First-principles data

At the r2SCAN level, Co2VSe4 (Cm, no. 8) (remark: metallic, and in good metals electrons carry most of the heat) shows a bulk over shear modulus of 2.07, a longitudinal sound speed of 4.52 km/s, a transverse sound speed of 2.45 km/s, a mean sound speed of 2.73 km/s, a Debye temperature of 315 K and a minimum lattice thermal conductivity of 0.79 W/(m K).
According to r2SCAN+U, FeAu2ScO6 (C2/c, no. 15) has a Neel temperature of 11 K, a mean field temperature of 26 K and a Curie Weiss temperature of -31 K.
At the r2SCAN+U level, CuMgPtO4 (Imma, no. 74) shows a mean Bader basin volume (Cu) of 9.3 Å³, a mean Bader basin volume (Mg) of 5.4 Å³, a mean Bader basin volume (Pt) of 12.3 Å³ and a mean Bader basin volume (O) of 12.9 Å³.
At the r2SCAN level, Sc3Au4 (I4/mmm, no. 139) shows an energy of formation of -0.8 eV/atom.